formula, space group, method, remark, result, experiment
"RbTmO2(10-11) (R-3m) with a CaO(100) (Fm-3m) overlayer, lattice match 2", -, r²SCAN+rVV10, -, ideal work of separation 0.377 J m⁻²; shortest interfacial contact distance 2.48 Å; interfacial dipole shift 2.44 eV, -
CsO(011) (Immm) with a VS4(11-1) (C2/c) overlayer, -, r²SCAN+rVV10, -, ideal work of separation 0.271 J m⁻²; shortest interfacial contact distance 3.43 Å; interfacial dipole shift 2.31 eV, -
SnO(001) (P4/nmm) with a LaAlO3(100) (Pm-3m) overlayer, -, r²SCAN+rVV10, -, ideal work of separation 0.687 J m⁻²; shortest interfacial contact distance 2.11 Å; interfacial dipole shift -1.40 eV, -
CuTe(001) (Pmmn)/ZnS(110) (F-43m) stack, -, r²SCAN+rVV10 with HSE06 band edges, this method failed a lab check: a barrier's change between two metals on one substrate, Schottky barrier height for electrons 1.43 eV; Schottky barrier height for holes 1.97 eV, -
C2/c PrNbO4(010) on R-3c NaNO3(10-11), -, r²SCAN+rVV10 with HSE06 band edges, 4f levels left out, E_v(PrNbO4) - E_v(NaNO3) 0.294 eV; E_c(PrNbO4) - E_c(NaNO3) 0.402 eV, -
LaGaO3(100) (Pnma) with a RuSb2(110) (Pnnm) overlayer, -, r²SCAN+rVV10, -, ideal work of separation 0.640 J m⁻²; shortest interfacial contact distance 2.13 Å; interfacial dipole shift 0.444 eV, -
"ZrGeO4(112) (I4_1/a) with a MnTe(11-20) (P6_3/mmc) overlayer, lattice match 2", -, r²SCAN+rVV10, -, ideal work of separation 1.06 J m⁻²; shortest interfacial contact distance 2.00 Å; interfacial dipole shift 0.304 eV, -
ZrO2(−111) (baddeleyite structure) covered by TiN(001), -, r²SCAN+rVV10, this method failed a lab check: a work of adhesion's change between two substrates, ideal work of separation 1.52 J m⁻²; metal–substrate work of adhesion W_a (not exceeding 2σ_metal) 1.52 J m⁻²; wetting angle θ 98.3 deg, -
Al(111) (Fm-3m) with an Ag3Sn(100) (Pmmn) overlayer, -, r²SCAN+rVV10, -, ideal work of separation 1.69 J m⁻²; shortest interfacial contact distance 2.62 Å; work function difference (Ag3Sn minus Al) 0.370 eV, -
Pmmn CuTe(001) on P212121 BeO2H2(101), -, r²SCAN+rVV10, -, shortest interfacial contact distance 2.76 Å; interfacial dipole shift 0.0719 eV, -
Fm-3m RbBr(110) on R-3c Al2O3(01-12), -, r²SCAN+rVV10 with HSE06 band edges, -, E_v(RbBr) - E_v(Al2O3) 0.701 eV; E_c(RbBr) - E_c(Al2O3) -2.13 eV, -
BaTe3, P-421m, r²SCAN+rVV10, -, mass density 6.16 g cm⁻³; energy above the convex hull of competing phases -10 meV atom⁻¹; crystal binding energy relative to isolated atoms 3.52 eV atom⁻¹, -
Ta2C(01−12) (anti-CdI2 type) covered by K(110), -, r²SCAN+rVV10, -, ideal work of separation 0.950 J m⁻²; metal–substrate work of adhesion W_a (not exceeding 2σ_metal) 0.265 J m⁻²; wetting angle θ 0 deg; interfacial distance 2.60 Å, -
Al(111) (Fm-3m) with a Pt2Ge(11-21) (P-62m) overlayer, -, r²SCAN+rVV10, -, ideal work of separation 3.16 J m⁻²; shortest interfacial contact distance 2.49 Å; work function difference (Pt2Ge minus Al) 1.13 eV, -
SiO2(100) (P4_12_12) with a LaMg2(110) (Fd-3m) overlayer, -, r²SCAN+rVV10, -, shortest interfacial contact distance 2.01 Å, -
"R-3m Ba3Nb2O8(01-15) on P-3m1 BaMg2Bi2(10-11), fit 2", -, r²SCAN+rVV10, -, ideal work of separation 0.765 J m⁻²; shortest interfacial contact distance 1.94 Å; interfacial dipole shift -0.491 eV, -
TiC(110) (rock salt type) covered by Ru(0001), -, r²SCAN+rVV10, -, interfacial distance 1.41 Å, -
SrZrO3(110) (Pm-3m) with a Re(0001) (P6_3/mmc) overlayer, -, r²SCAN+rVV10, this method failed a lab check: work of separation, ideal work of separation 1.77 J m⁻², -
Li-terminated LiAlO2(101) (γ-LiAlO2 type) covered by Ba(110), -, r²SCAN+rVV10 with HSE06 band edges, -, Schottky barrier height for electrons 0.793 eV, -
P4/nmm LaOF(001) on F-43m AlSb(100), -, r²SCAN+rVV10 with HSE06 band edges, -, E_v(LaOF) - E_v(AlSb) -3.28 eV; E_c(LaOF) - E_c(AlSb) 1.56 eV, -
Mg3Be in contact with a-Al2O3, -, r2SCAN meta-GGA, a learned potential made the glass; this method failed a lab check: effective work function on HfO₂, EWF 3.46 eV, -
HfC(110) (rock salt type) covered by AgMg(110), -, r²SCAN+rVV10, -, interfacial distance 2.10 Å, -
Al(111) (Fm-3m)/Bi2GeTe4(0001) (R-3m) stack, -, r²SCAN+rVV10 with HSE06 band edges, this method failed a lab check: a barrier's change between two metals on one substrate, Schottky barrier height for holes 0.767 eV, -
NbSi2(0001) (P6_222)/In4Se3(010) (Pnnm) stack, -, r²SCAN+rVV10 with HSE06 band edges, this method failed a lab check: a barrier's change between two metals on one substrate, Schottky barrier height for electrons -0.0101 eV; Schottky barrier height for holes 0.633 eV, -
NbSi2 contact to CdTe(110), -, r2SCAN meta-GGA, -, specific interfacial energy 1.44 J m⁻², -
ZnS(110) (F-43m) with a RuSi(110) (P2_13) overlayer, -, r²SCAN+rVV10, -, ideal work of separation 1.18 J m⁻²; shortest interfacial contact distance 2.12 Å; interfacial dipole shift 0.331 eV, -
"Cu(100) (Fm-3m) with a ThNi2(10-11) (P6/mmm) overlayer, lattice match 2", -, r²SCAN+rVV10, -, ideal work of separation 3.25 J m⁻²; shortest interfacial contact distance 2.46 Å; work function difference (ThNi2 minus Cu) -1.33 eV, -
MgO(110) (rock salt type) covered by Pt(111), -, r²SCAN+rVV10, this method failed a lab check: a work of adhesion's change between two substrates, ideal work of separation 2.15 J m⁻²; metal–substrate work of adhesion W_a (not exceeding 2σ_metal) 2.15 J m⁻²; wetting angle θ 88.6 deg, "Pt on MgO: work of adhesion 1.51 J/m² ((100) face, solid metal particles, ultrahigh vacuum, GISAXS particle shape)"
Lu2O3(110) (Ia-3) with a LuPd(110) (Pm-3m) overlayer, -, r²SCAN+rVV10, this method failed a lab check: work of separation, ideal work of separation 1.80 J m⁻², -
PbTiO3(100) (P4mm)/ZnAl2O4(100) (Fd-3m), -, r²SCAN+rVV10 with HSE06 band edges, -, E_v(PbTiO3) - E_v(ZnAl2O4) 1.55 eV; E_c(PbTiO3) - E_c(ZnAl2O4) -1.63 eV, -
CaCd2As2(0001) (P-3m1) with a NdCd(110) (Pm-3m) overlayer, -, r²SCAN+rVV10, this method failed a lab check: work of separation, ideal work of separation 1.57 J m⁻², -
"Ta2C(0001) (P-3m1) with a Na(110) (Im-3m) overlayer, lattice match 4", -, r²SCAN+rVV10, -, ideal work of separation 1.54 J m⁻²; shortest interfacial contact distance 3.08 Å; work function difference (Na minus Ta2C) -2.13 eV, -